Calculations on monoclinic C7H4Cl2O in P2_1, #4 with r2SCAN+D3(BJ) yield a shortest distance from Cl to its first shell of neighbours of 1.722 Å and a longest distance from Cl to its first shell of neighbours of 1.723 Å. Calculations on triclinic C4H20B4Cl2N2O6 in P-1, #2 (at 2 GPa) with HSE06+D3 (remark: doubtful: two programs disagree under rVV10) yield a shortest distance from Cl to its first shell of neighbours of 2.032 Å.